Calculated properties

NaNiPdO4 (sodium nickel palladium oxide) (No. 74) / r2SCAN+U / minimum Ni–O interatomic distance: 1.92 Å / minimum Pd–O interatomic distance: 2.01 Å / minimum Na–O interatomic distance: 2.15 Å
Ba2Sr3LaTe6 (barium strontium lanthanum telluride) (No. 12) / r2SCAN+rVV10 / plasma frequency ω_p: 2.14 eV / rms band velocity at the Fermi level: 5.10 ×10⁵ m/s / bulk resistivity × electron mean free path: 56.0 ×10⁻¹⁶ Ω m² / minimum plasma energy ħω_p: 1.85 eV / max. plasma freq.: 2.34 eV / resistivity scaling figure of merit ρλ for the best axis: 48.3 ×10⁻¹⁶ Ω m²